Calculated properties

MACE-MPA-0 (machine-learned potential) run on WNb2Ge2Si4 (space group C2/m), +3% uniaxial strain along [001], other dimensions held finished: strain energy = 17.24 meV/atom, uniaxial stress σ (positive in tension) = 12.18 GPa
DFT-PBEsol run on AgBC4N4 (space group P-43m, #215), uniaxial strain ε = +0.8% along [001] finished: strain energy = 0.026 meV/atom, uniaxial stress σ (positive in tension) = 0.058 GPa